With DFT (PBEsol), we obtain for Hf1 Ni2 Si2 (space group I4/mmm) a bulk modulus of 190 GPa.
With r2SCAN+rVV10, we obtain for the cadmium chloride (0001)/Mg<sub>4</sub>Nb<sub>2</sub>O<sub>9</sub>(0001) interface a work of separation of 0.334 J/m², a shortest nearest-neighbour distance across the interface of 2.69 angstrom and an interface dipole Δ of 0.108 eV.
With r2SCAN+rVV10, we obtain for the copper(110)/boron arsenide (110) interface, lattice match 3 (remark: this method failed a lab check: work of separation) a work of separation of 1.87 J/m².
With r2SCAN+rVV10 with HSE06 band edges, we obtain for the c-BN(110)/AlGaN<sub>2</sub>(100) [wurtzite (11-20)] heterojunction a barrier height for holes going from BN to AlGaN<sub>2</sub> of -0.285 eV and a barrier height for electrons going from AlGaN<sub>2</sub> to BN of 1.12 eV.
With r2SCAN+rVV10, we obtain for the barium zirconate (110)/zirconium oxysulfide (110) interface a work of separation of 1.75 J/m², a shortest nearest-neighbour distance across the interface of 2.00 angstrom and an interface dipole Δ of -1.06 eV.
Calculations on the a-Y<sub>0.6</sub>Ge<sub>0.4</sub>O<sub>1.24</sub>N<sub>0.31</sub>/4H-SiC interface with r2SCAN meta-GGA (remark: a learned potential made the glass) yield an insulator density of 4.79 g/cc and a high-frequency dielectric constant of the insulator of 3.79.
With HSE06 + SOC, we obtain for the junction between In<sub>0.625</sub>Al<sub>0.25</sub>Ga<sub>0.125</sub>As and In<sub>0.25</sub>Al<sub>0.75</sub>As<sub>0.875</sub>Sb<sub>0.125</sub>, strained to InP (001) a barrier height for electrons going from In<sub>0.625</sub>Al<sub>0.25</sub>Ga<sub>0.125</sub>As to In<sub>0.25</sub>Al<sub>0.75</sub>As<sub>0.875</sub>Sb<sub>0.125</sub> of 0.638 eV, a barrier height for holes going from In<sub>0.625</sub>Al<sub>0.25</sub>Ga<sub>0.125</sub>As to In<sub>0.25</sub>Al<sub>0.75</sub>As<sub>0.875</sub>Sb<sub>0.125</sub> of 0.0935 eV, a computed band gap E<sub>g</sub> of In<sub>0.625</sub>Al<sub>0.25</sub>Ga<sub>0.125</sub>As of 0.924 eV and a computed band gap E<sub>g</sub> of In<sub>0.25</sub>Al<sub>0.75</sub>As<sub>0.875</sub>Sb<sub>0.125</sub> of 1.66 eV.
Calculations on CsK3Ge9 (space group I4mm) with r2SCAN, harmonic yield a lowest zone-centre optical mode frequency calculated with r2SCAN (negative if imaginary) of 22 cm⁻¹, a r2SCAN frequency of the highest-lying Γ phonon before the LO-TO correction of 241 cm⁻¹, a lowest cell-doubling phonon frequency (r2SCAN, negative if imaginary) of -31 cm⁻¹, a largest imaginary phonon frequency (r2SCAN, given as negative, 0 if none) of -31 cm⁻¹ and an upper limit of the r2SCAN phonon spectrum of 243 cm⁻¹.
Calculations on the dimolybdenum carbide (010)/scandium niobate (010) interface with r2SCAN+rVV10 (remark: this method failed a lab check: work of separation) yield a work of separation of 2.83 J/m².
With HSE06 + SOC, we obtain for the junction between InP<sub>0.5</sub>As<sub>0.5</sub> and Al<sub>0.75</sub>In<sub>0.25</sub>As, strained to InP (001) a barrier height for electrons going from InP0.5As0.5 to Al0.75In0.25As of 0.749 eV, a barrier height for holes going from InP0.5As0.5 to Al0.75In0.25As of 0.170 eV, a computed band gap E<sub>g</sub> of InP0.5As0.5 of 0.834 eV and a computed band gap E<sub>g</sub> of Al0.75In0.25As of 1.75 eV.
With r2SCAN with hybrid band edges, we obtain for the a-Ga<sub>2</sub>O<sub>3</sub>/gallium nitride interface (remark: a learned potential made the glass; this method failed a lab check: barrier for electrons) a barrier height for electrons going from GaN to Ga<sub>2</sub>O<sub>3</sub> of 0.447 eV. Experimentally, the interface of GaN with Ga2O3 has a conduction band offset of 0.1 eV (Ga2O3's edge is the higher, polycrystalline Ga2O3, by oxidation, XPS Kraut method).
With DD-RSH-CAM with spin-orbit coupling, we obtain for delafossite CuGaO<sub>2</sub> (space group R-3m) a computed E<sub>g</sub>^dir − E<sub>g</sub> (DD-RSH-CAM) of 1.86 eV.
Calculations on ML gallium telluride supported on zirconium carbide (100) with r2SCAN+rVV10 with HSE06 band edges (remark: this method failed a lab check: a barrier's change between two contacts, against spectra) yield an n-type Schottky barrier of 0.518 eV and a p-type Schottky barrier of 1.60 eV.
With r2SCAN+rVV10, we obtain for ordered In<sub>0.25</sub>Al<sub>0.75</sub>N (space group I-42m) a ρ of 4.55 g/cc, a ΔE vs. competing phases of 52 meV/atom and a cohesive energy of 5.38 eV atom⁻¹.
With r2SCAN+rVV10 with HSE06 band edges, we obtain for the GaO<sub>2</sub>H(100)/AlO<sub>2</sub>H(100) heterojunction a barrier height for holes going from GaO<sub>2</sub>H to AlO<sub>2</sub>H of -0.520 eV and a barrier height for electrons going from AlO<sub>2</sub>H to GaO<sub>2</sub>H of -2.85 eV.
With r2SCAN+rVV10, we obtain for the sodium sulfide (110)/SrAu<sub>2</sub>O<sub>4</sub>(112) interface a work of separation of 1.54 J/m², a shortest nearest-neighbour distance across the interface of 2.19 angstrom and an interface dipole Δ of -1.59 eV.
With r2SCAN meta-GGA, we obtain for P2 Re4 Y1 (space group P4<sub>2</sub>/mnm) a formation energy from the elements of -0.6 eV atom⁻¹.
Calculations on a titanium nitride (100) contact to zinc gallate (100) with r2SCAN+rVV10 with HSE06 band edges (remark: this method failed a lab check: a barrier's change between two metals on one substrate) yield an n-type Schottky barrier of 0.251 eV and a p-type Schottky barrier of 4.17 eV.
With r2SCAN+rVV10, we obtain for Pt(001) on SnO2(100) (rutile structure) an interfacial distance of 1.45 angstrom.
Calculations on the potassium antimonide (0001)/xenon(100) heterojunction with r2SCAN+rVV10 with HSE06 band edges yield a barrier height for holes going from K<sub>3</sub>Sb to Xe of 5.54 eV and a barrier height for electrons going from Xe to K<sub>3</sub>Sb of -0.560 eV.
Calculations on Mg2TaN2 (space group P-3m1) with r2SCAN+rVV10 yield a DFT (r2SCAN+rVV10) work of adhesion to the magnesium (0001) surface of 1.64 J/m² and an adhesion-to-cohesion ratio for contact with magnesium (0001) at the r²SCAN-rVV10 level of 1.16.
Calculations on the ferroelectric orthorhombic zirconia(100)/barium telluride (100) heterojunction with r2SCAN+rVV10 with HSE06 band edges yield a barrier height for holes going from ZrO<sub>2</sub> to BaTe of -3.02 eV and a barrier height for electrons going from BaTe to ZrO<sub>2</sub> of 0.439 eV.
Calculations on P-3m1 MgCl2(0001) on Fm-3m ZrO2(111), fit 2 with r2SCAN+rVV10 with HSE06 band edges yield a barrier height for holes going from MgCl<sub>2</sub> to ZrO<sub>2</sub> of -1.15 eV and a barrier height for electrons going from ZrO<sub>2</sub> to MgCl<sub>2</sub> of 0.853 eV.
With r2SCAN+rVV10, we obtain for the trigonal silicon nitride (10-10)/orthorhombic cesium lead bromide (010) interface a work of separation of 1.25 J/m², a shortest nearest-neighbour distance across the interface of 2.20 angstrom and an interface dipole Δ of -1.36 eV.
With r2SCAN+rVV10, we obtain for the calcium(100)/osmium(10-10) interface a work of separation of 2.72 J/m², a shortest nearest-neighbour distance across the interface of 2.90 angstrom and a contact potential difference of -2.36 eV.
With r2SCAN+rVV10 with HSE06 band edges, we obtain for the magnesium fluoride (101)/molybdenum diselenide (0001) heterojunction a barrier height for holes going from MgF<sub>2</sub> to MoSe<sub>2</sub> of -5.22 eV and a barrier height for electrons going from MoSe<sub>2</sub> to MgF<sub>2</sub> of 3.01 eV.
With r2SCAN+rVV10, we obtain for the potassium chloride (100)/BaMg<sub>2</sub>As<sub>2</sub>(10-11) interface a work of separation of 0.481 J/m², a shortest nearest-neighbour distance across the interface of 2.62 angstrom and an interface dipole Δ of -1.12 eV.
Calculations on In0.0625Ga0.9375As0.5625Sb0.4375/In0.5625Al0.4375As0.9375Sb0.0625 on InP(001) with HSE06 + SOC yield a barrier height for electrons going from In<sub>0.0625</sub>Ga<sub>0.9375</sub>As<sub>0.5625</sub>Sb<sub>0.4375</sub> to In<sub>0.5625</sub>Al<sub>0.4375</sub>As<sub>0.9375</sub>Sb<sub>0.0625</sub> of 0.00801 eV, a barrier height for holes going from In<sub>0.0625</sub>Ga<sub>0.9375</sub>As<sub>0.5625</sub>Sb<sub>0.4375</sub> to In<sub>0.5625</sub>Al<sub>0.4375</sub>As<sub>0.9375</sub>Sb<sub>0.0625</sub> of 0.515 eV, a computed band gap E<sub>g</sub> of In<sub>0.0625</sub>Ga<sub>0.9375</sub>As<sub>0.5625</sub>Sb<sub>0.4375</sub> of 0.648 eV and a computed band gap E<sub>g</sub> of In<sub>0.5625</sub>Al<sub>0.4375</sub>As<sub>0.9375</sub>Sb<sub>0.0625</sub> of 1.17 eV.
With r2SCAN+rVV10 with HSE06 band edges, we obtain for Pm-3m PrCd(100) on F-43m AlSb(100), fit 2 (remark: this method failed a lab check: a barrier's change between two metals on one substrate; 4f levels left out) an n-type Schottky barrier of 0.789 eV and a p-type Schottky barrier of 0.765 eV.
With r2SCAN meta-GGA, we obtain for Be1 Ti2 (space group I4/mcm) a formation energy from the elements of -0.1 eV atom⁻¹.
Calculations on a film of iron(110) on rutile-type tin dioxide (110) with r2SCAN+rVV10 with HSE06 band edges yield an n-type Schottky barrier of -0.352 eV.
With r2SCAN+rVV10, we obtain for F-43m GaP(100) on Pca21 Bi2MoO6(100) a work of separation of 1.06 J/m², a shortest nearest-neighbour distance across the interface of 1.88 angstrom and an interface dipole Δ of -0.154 eV.